DFT results

FeCo4Pt in P6/mmm, (10-10) surface, 10.4 Å film by DFT-PBEsol => magnetic moment 1.7 Bohr magnetons per atom
Co4 Pd1 Ti5 in P4/mmm, substitutional ruthenium on the cobalt site (13-fold site), 1 out of 16 by DFT-PBEsol => substitution energy -0.6 eV
Ca2 Mn2 O2 S1 Se1 in P1, substitutional aluminum on the manganese site (9-fold site), 1 out of 8 by BEEF-vdW => total spin moment per cell 4 μ_B, maximum spin magnetic moment on a single atom 4.212 μ_B
Cs1 Ir1 O4 Rb2 in I-4m2, substitutional fluorine on the oxygen site, 1 out of 16 by HISS => computed gap between the highest occupied and lowest unoccupied levels 1.933 eV, total spin moment per cell 7 μ_B, maximum spin magnetic moment on a single atom 0.840 μ_B
Al1 O6 Si2 in C222, neutral aluminum-site vacancy, supercell size: 36 atoms by DFT (r2SCAN) => average outward displacement of the defect's nearest neighbors -0.119 Å, largest host-atom relaxation distance 0.147 Å
Ta4Ir5Zn in P4/mmm by optPBE-vdW (remark: doubtful: it includes the strain energy of another functional's geometry) => heat of formation -0.5 eV/atom
Mg3Ga in R-3m, neutral Ga vacancy (site 2 of 2), 32-atom cell, Mg-rich by PET-MAD-S 1.6 (machine-learned potential) => defect formation energy 1.1 eV
Au1 I2 Rb3 in I4/mmm, neutral rubidium-site vacancy (next to 4 Au and 2 I), supercell size: 30 atoms by r²SCAN+D4 => total spin moment per cell 1 μ_B, maximum spin magnetic moment on a single atom 0.098 μ_B
Bi1 Ca2 O6 Sn1 in R3 by AM05 => DOS within ~0.4 eV of EF 0.218 states/eV per atom
Br1 F1 I1 La1 in R3m, substitutional chlorine on the iodine site, 1 out of 7 by SevenNet-0+D3(BJ) (machine-learned potential) => substitution energy -0.9 eV
Cd2 S2 Te1 Zn1 in Imm2, (100) facet, film 8.3 angstroms in thickness by DFT (LDA) => ionisation energy 5.7 eV
MnIrPtGa in I-4m2, Al substituting for Ga, 1 in 8 by PBEsol+DMFT => largest long-lived d-shell local moment in the paramagnetic state 3.776 μ_B, maximum equal-time d-shell moment 3.906 μ_B
Br6 Na1 Rb2 Rh1 in P-3m1, neutral bromine-site vacancy, supercell size: 30 atoms by PBEsol+DMFT => largest long-lived d-shell local moment in the paramagnetic state 0.888 μ_B, maximum equal-time d-shell moment 1.253 μ_B
Cd1 K1 O2 Rb1 in I4mm, (110) facet, film 11.3 angstroms in thickness by DFT (LDA) (remark: doubtful: it includes the strain energy of another functional's geometry) => surface energy σ 0.3 J/m2
Al1 Ga2 Ni4 Y1 in R-3m, (11-20) facet, film 6.0 angstroms in thickness by DFT (r2SCAN) => DOS within ~0.2 eV of EF 0.593 states/eV per atom
Cu1 Ga2 Sc1 in Cmcm, (001) facet, film 9.5 angstroms in thickness by DFT-PBEsol => DOS within ~0.2 eV of EF 0.481 states/eV per atom
Co1 Mg1 Ru1 Si1 in F-43m, (110) facet, film 6.2 angstroms in thickness by hybrid DFT (HSE06) => computed energy gap 0.0 eV
TaNbSi in Fmmm by hybrid DFT (HSE06) => computed energy gap 0.0 eV
Co3 Mn1 in P-6m2, (11-20) facet, film 3.7 angstroms in thickness by hybrid DFT (HSE06) (remark: doubtful: the cells may differ in a second way, such as a distortion that only some of them made, so their differences needn't come from the stated change) => magnetic moment 2.5 Bohr magnetons per atom
Ga2 In1 Se2 Te1 in P3m1, neutral gallium-site vacancy (next to 1 In and 3 Se), supercell size: 48 atoms by MS0 => maximum spin magnetic moment on a single atom 0.078 μ_B
Ag1 Ti1 Zr1, (100)-oriented slab, about 9 Å thick, with mercury in place of the outermost silver by DFT-PBEsol => mean NN distance 2.794 Å, thickness between the outermost atoms 8.091 Å, minimum distance d_min from a substitution site to any atom in the rest of the slab 2.830 Å
KSr2Nb3O9 in P-3m1, Ba substituting for Sr, 1 in 4 by PBEsol+DMFT => largest long-lived d-shell local moment in the paramagnetic state 0.150 μ_B, maximum equal-time d-shell moment 1.447 μ_B
Ba1 Mg1 in P4/mmm, (110) facet, film 12.2 angstroms in thickness by hybrid DFT (HSE06) (remark: doubtful: it includes the strain energy of another functional's geometry) => surface energy σ 0.4 J/m2
Ga12 Ti1 Y3 in P4/mmm by DFT (r2SCAN) => a 4.179 Å, c-axis lattice parameter 16.70 Å